Calculated properties

Q: What does vdW-DF2 give for C2 Sn1 Ti4 Zn1 in P-6m2?
A: The formation energy is -0.61 eV per atom.